First-principles data

- PtRhS4 in C2/m: r2SCAN+rVV10 unscreened plasma energy of free electrons 3.58 eV, least unscreened plasma energy over polarisations 2.77 eV, lowest plasmon 22.35 eV, sunlight absorbed by an opaque piece 54 %, daylight through a 10 nm film 28 %, width of hyperbolic range 0.00 eV
- tetragonal Zn3Ag5 in P4/mmm: r²SCAN unscreened plasma energy of free electrons 8.92 eV, least unscreened plasma energy over polarisations 8.66 eV, plasmonic quality −ε1/ε2 at 633 nm 6.4, sunlight absorbed by an opaque piece 13 %, daylight through a 10 nm film 49 %, width of hyperbolic range 0.00 eV
- monoclinic Al3AgSr3 in C2/m: r²SCAN unscreened plasma energy of free electrons 2.65 eV, least unscreened plasma energy over polarisations 1.85 eV, lowest plasmon 10.58 eV, plasmonic quality −ε1/ε2 at 633 nm 0.29, sunlight absorbed by an opaque piece 43 %, daylight through a 10 nm film 36 %
- tetragonal Ni6FeTi in P4/mmm: r²SCAN unscreened plasma energy of free electrons 3.36 eV, lowest plasmon 11.81 eV, plasmonic quality −ε1/ε2 at 633 nm 0.11, sunlight absorbed by an opaque piece 34 %, daylight through a 10 nm film 10 %, width of hyperbolic range 0.00 eV
- LaFe2B2 in I4/mmm: r²SCAN unscreened plasma energy of free electrons 2.78 eV, least unscreened plasma energy over polarisations 2.46 eV, lowest plasmon 13.59 eV, sunlight absorbed by an opaque piece 49 %, daylight through a 10 nm film 29 %, width of hyperbolic range 0.00 eV
- rhombohedral La2NSe in R-3m: r²SCAN unscreened plasma energy of free electrons 3.50 eV, least unscreened plasma energy over polarisations 2.68 eV, lowest plasmon 1.78 eV, interband onset 0.55 eV, width of clear window above plasmon 0.00 eV, sunlight absorbed by an opaque piece 64 %
- Hf5PdSb3 in P63/mcm: r²SCAN unscreened plasma energy of free electrons 2.73 eV, least unscreened plasma energy over polarisations 2.01 eV, lowest plasmon 17.76 eV, sunlight absorbed by an opaque piece 44 %, daylight through a 10 nm film 23 %, width of hyperbolic range 0.00 eV
- tetragonal AgPd2Ca in P4/mmm: r²SCAN unscreened plasma energy of free electrons 5.28 eV, least unscreened plasma energy over polarisations 5.18 eV, lowest plasmon 8.61 eV, interband onset 0.87 eV, plasmonic quality −ε1/ε2 at 633 nm 0.14, sunlight absorbed by an opaque piece 46 %
- trigonal Sn2Pt2AcLi in P-3m1: r²SCAN unscreened plasma energy of free electrons 4.95 eV, least unscreened plasma energy over polarisations 2.62 eV, lowest plasmon 12.49 eV, plasmonic quality −ε1/ε2 at 633 nm 0.53, sunlight absorbed by an opaque piece 42 %, daylight through a 10 nm film 43 %
- hexagonal Fe2La2I in P6_3/mmc: r2SCAN+rVV10 unscreened plasma energy of free electrons 1.97 eV, lowest plasmon 9.34 eV, sunlight absorbed by an opaque piece 53 %, daylight through a 10 nm film 27 %, mean interband ε2 from 800 to 2500 nm 16
- RhAu5Zn8 in I-4: r²SCAN unscreened plasma energy of free electrons 6.16 eV, least unscreened plasma energy over polarisations 5.99 eV, lowest plasmon 11.88 eV, plasmonic quality −ε1/ε2 at 633 nm 1.0, sunlight absorbed by an opaque piece 22 %, daylight through a 10 nm film 21 %
- tetragonal Ga6Au2Ca in P4/mmm: r²SCAN unscreened plasma energy of free electrons 7.45 eV, least unscreened plasma energy over polarisations 4.63 eV, lowest plasmon 13.09 eV, plasmonic quality −ε1/ε2 at 633 nm 0.98, sunlight absorbed by an opaque piece 18 %, daylight through a 10 nm film 12 %